Simulation summary

TlInSe2 (thallium indium diselenide) (R-3m) was studied in the study of doping limits (r2SCAN+rVV10, against HSE06's band edges), where its p-type Fermi level limit above Ev equals -0.56 eV and its n-type doping limit (E_CBM − EF) equals -0.44 eV.
Within the study of doping limits (r2SCAN+rVV10, against HSE06's band edges), Li2CdGeSe4 (Pmn21) is found to have a p-type Fermi level limit above Ev of 0.69 eV, an n-type doping limit (E_CBM − EF) of 0.61 eV and a lesser of the p-type doping limit above EV and the n-type doping limit below EC of 0.61 eV.
Ca4NiO6 (R-3c) was studied in the study of doping limits (r2SCAN, against HSE06's band edges), where its p-type Fermi level limit above Ev equals 1.28 eV and its n-type doping limit (E_CBM − EF) equals 0.45 eV.
Within the study of doping limits (r2SCAN, against HSE06's band edges), ZrW3O8 (P6_3mc) is found to have a p-type Fermi level limit above Ev of 0.49 eV and an n-type doping limit (E_CBM − EF) of -0.32 eV.
InGa3Te4 (P3m1) was studied in the study of doping limits (r2SCAN+rVV10, against HSE06's band edges), where its p-type Fermi level limit above Ev equals -0.69 eV.
GaGe2Te (P-3m1) was studied in the study of doping limits (r2SCAN+rVV10, against HSE06's band edges), where its p-type Fermi level limit above Ev equals -0.91 eV and its n-type doping limit (E_CBM − EF) equals 0.00 eV.
Ga7Se10 (C2) was studied in the study of doping limits (r2SCAN+rVV10, against HSE06's band edges), where its p-type Fermi level limit above Ev equals 0.44 eV, its n-type doping limit (E_CBM − EF) equals 0.55 eV and its lesser of the p-type doping limit above EV and the n-type doping limit below EC equals 0.44 eV.
Within the study of doping limits (r2SCAN+rVV10, against HSE06's band edges), LiCdInI4 (Pnma) is found to have a p-type Fermi level limit above Ev of 0.83 eV, an n-type doping limit (E_CBM − EF) of 1.16 eV and a lesser of the p-type doping limit above EV and the n-type doping limit below EC of 0.83 eV.
Ag3Mg2TaO6 (C2/m) was studied in the study of doping limits (r2SCAN, against HSE06's band edges), where its p-type Fermi level limit above Ev equals 0.17 eV and its n-type doping limit (E_CBM − EF) equals 0.75 eV.
In2(CN2)3 (R-3c) was studied in the study of doping limits (r2SCAN, against HSE06's band edges), where its p-type Fermi level limit above Ev equals 1.36 eV and its n-type doping limit (E_CBM − EF) equals -0.35 eV.
Ca3Sn2Se5 (I4/mmm) was studied in the study of doping limits (r2SCAN+rVV10, against HSE06's band edges), where its p-type Fermi level limit above Ev equals -1.40 eV and its n-type doping limit (E_CBM − EF) equals 0.35 eV.
In12AlP13 (R3) was studied in the study of doping limits (r2SCAN, against HSE06's band edges), where its p-type Fermi level limit above Ev equals -0.22 eV and its n-type doping limit (E_CBM − EF) equals -0.79 eV.